Calculated properties

Zr3CoBi (P21/m)
functional: r2SCAN
atomic volume: 21.2 Å^3/atom

Ta2Nb2Mn (I4/mmm)
functional: r2SCAN
density of electronic states g(E) within roughly 0.2 eV on either side of the Fermi level: 0.784 states/eV per atom

YSc$_2$N$_3$ (Cmcm, no. 63), substitutional phosphorus impurity at the nitrogen site (PN) (next to 2 Sc and 3 Y), site fraction 1/18
functional: MACE-MPA-0 (machine-learned potential)
substitutional energy: 2.66 eV

Li$_2$Mn$_2$TiSe$_6$ (P$\bar{3}$1m, no. 162)
functional: WC
density of electronic states g(E) within roughly 0.4 eV on either side of the Fermi level: 0.565 states/eV per atom
spin polarization P close to the Fermi level: 35.21 %
highest spin magnetic moment among all atomic sites: 3.496 μB

Ba$_2$NbN$_3$ (C2/c, no. 15), neutral nitrogen vacancy (VN) (site 4 of 4), vs. pure elements, 24 atoms/cell
functional: PBEsol
formation enthalpy: 3.30 eV

Ga2S2Te (I41md), Mn substituting for Ga, 1 in 12
functional: r2SCAN
net spin magnetic moment per cell: 3.99 μB
highest spin magnetic moment among all atomic sites: 4.141 μB

VIr$_4$Ga$_3$ (C2/m, no. 12), substitutional cadmium impurity at the gallium site (Cd$_\text{Ga}$) (next to 8 Ir and 4 V), site fraction 1/12
functional: PBEsol
remark: doubtful: it relaxed to a cell whose proportions differ from the given one's by over 8%
density of electronic states g(E) within roughly 0.4 eV on either side of the Fermi level: 0.517 states/eV per atom
spin polarization P close to the Fermi level: 14.87 %
net spin magnetic moment per cell: 0.778 μB
highest spin magnetic moment among all atomic sites: 0.223 μB

WIr$_3$Co$_2$ (C2/m, no. 12)
functional: HSE06
remark: doubtful: it includes the strain energy of another functional's geometry
E$_{form}$: -0.10 eV atom⁻¹

Mg$_4$SnSb (P4/mmm, no. 123), neutral antimony vacancy (VSb), vs. pure elements, 48 atoms/cell
functional: MS-PBEl
remark: doubtful: it includes the strain energy of another functional's geometry
formation enthalpy: 1.07 eV

InNbO$_4$ (C2/m, no. 12), (110)-oriented surface, 11.1-Å-thick slab
functional: r2SCAN+rVV10
calculated band gap: 3.88 eV

BaSr$_2$Zn (P4/mmm, no. 123)
functional: r2SCAN
E$_{form}$: -0.07 eV atom⁻¹

AgIn$_5$ (P4/mmm, no. 123), (110)-oriented surface, 6.9-Å-thick slab
functional: LDA
remark: doubtful
density of electronic states g(E) within roughly 0.2 eV on either side of the Fermi level: 0.343 states/eV per atom

Ga$_7$P$_6$As (Cm, no. 8)
functional: r2SCAN
unit cell dimension a: 12.85 Å
cell parameter along the b axis: 3.879 Å
c-axis length: 11.62 Å

SrTa$_2$O$_6$ (P$\bar{3}$1m, no. 162), (11$\bar{2}$0)-oriented surface, 10.6-Å-thick slab
functional: HSE06
⟨d$_{NN}$⟩: 1.971 Å
height difference between the highest and lowest nuclei in the film: 9.721 Å
shortest interatomic contact: 1.774 Å

Sr2ScO3F (P4/nmm), neutral Sr vacancy (5-fold site), 28-atom cell
functional: HSE06
net spin magnetic moment per cell: 2 μB

TiTaWRu (P4mm, no. 99), neutral tantalum vacancy (VTa), 32 atoms/cell
functional: HSE06
density of electronic states g(E) within roughly 0.4 eV on either side of the Fermi level: 0.516 states/eV per atom